Computed values

crystal  space group  functional  remark  compression modulus [GPa]
PdPtS2  I4122  PET-OMAD-S (machine-learned potential)  -  118
Y3Sb2Te  P-3m1, no. 164  DFT-LDA  -  70
Nb4VGe (niobium vanadium germanide)  Amm2, no. 38  PET-MAD-S 1.6 (machine-learned potential)  doubtful: the cell is unstable against strain in DFT  151
V2WB6 (vanadium tungsten boride)  R-3m, no. 166  DFT (PBEsol)  -  316
LaBiO2I2  P4mm  rVV10  -  35
LaTiPt2Ge2  P-3m1  SevenNet-l3i5 (machine-learned potential)  -  116
Y2CuIn intermetallic  Fm-3m, no. 225  PET-OMAD-S (machine-learned potential)  -  64
BaSr2Ga intermetallic  P4/mmm, no. 123  MACE-MPA-0 (machine-learned potential)  -  19